Within MACE-MPA-0 (machine-learned potential), Hg3Be2S4Se (Imm2, orthorhombic) is found to have a formation energy per atom of -0.40 eV atom⁻¹.

InMnSrP (P4/nmm, tetragonal) was studied in r²SCAN+rVV10 (remark: doubtful: it includes the strain energy of another functional's geometry), where its formation energy per atom equals -0.66 eV atom⁻¹.

SnSc5S4 (I4/m, tetragonal) was studied in r2SCAN meta-GGA, where its formation energy per atom equals -1.77 eV atom⁻¹.

Within PET-OMat-S (machine-learned potential), CSi5 (R32, rhombohedral) is found to have a formation energy per atom of 0.23 eV atom⁻¹.

CrPtF6 (P-1) was studied in DFT (PBEsol), where its formation energy per atom equals -1.83 eV atom⁻¹.

GdRbSeS (P2/m, monoclinic) was studied in r2SCAN meta-GGA, where its formation energy per atom equals -2.06 eV atom⁻¹.

CdZn3Te4 (I-42m) was studied in DFT (PBEsol), where its formation energy per atom equals -0.39 eV atom⁻¹.

Within MS1, SnLi2MgS4 (I-42m, tetragonal) (remark: doubtful: it includes the strain energy of another functional's geometry) is found to have a formation energy per atom of -1.16 eV atom⁻¹.

Within r²SCAN+rVV10, VPt2S6 (R-3) (spins ferromagnetic) is found to have a formation energy per atom of -0.63 eV atom⁻¹.

Within r2SCAN meta-GGA, ZrAgPO5 (C2/c, monoclinic) is found to have a formation energy per atom of -2.57 eV atom⁻¹.

C22H12S4 (P-1, triclinic) was studied in DFT-LDA (remark: doubtful: the cell isn't fully relaxed), where its formation energy per atom equals 0.03 eV atom⁻¹.

Within rev-vdW-DF2, V3ZrS5Te3 (P3m1, trigonal) (remark: doubtful) is found to have a formation energy per atom of -0.82 eV atom⁻¹.